DFT results

1. ordered Mg0.6Zn0.4O (space group R-3m), neutral missing magnesium atom (V_Mg) (site 2 of 2), supercell of 40 atoms: DFT-PBEsol mean outward shift of the defect site's first shell of neighbours 0.116 Å, largest shift of a host atom 0.116 Å
2. ordered Zr0.5Ti0.5Si2 (space group F222), (110) surface plane, film 6.4 angstroms in thickness: DFT-PBEsol mean distance to the nearest neighbour 2.496 Å, distance between the film's outermost nuclei 5.614 Å, shortest distance between two atoms 2.430 Å